| Formula | Case | Functional | Remark | Fermi-referenced Ru 3d5/2 XPS binding energy calibrated to a single measured peak [eV] | Binding energy offset of the ruthenium 3d5/2 photoemission peak from the substrate's own peak [eV] | Initial-state component of the Ru 3d5/2 binding energy shift with respect to the substrate line [eV] | Ru 3d5/2 XPS shift due to final-state effects, measured from the substrate's own peak [eV] |
|---|---|---|---|---|---|---|---|
| bare (0001)-oriented ruthenium surface | surface Ru atom (bonded to 9 Ru, and to N of the adsorbate; level with the adsorbate-free surface's top heavy atom) beside the adsorbed product of the step aniline → NHPh* + H* (aniline dissociates at a bond to H), coverage = 0.99/nm2 | r2SCAN ΔSCF on r2SCAN+rVV10 geometries | its lab check passed, but had no case like this; the product may have lower forms | 279.87 | -0.12 | -0.07 | -0.05 |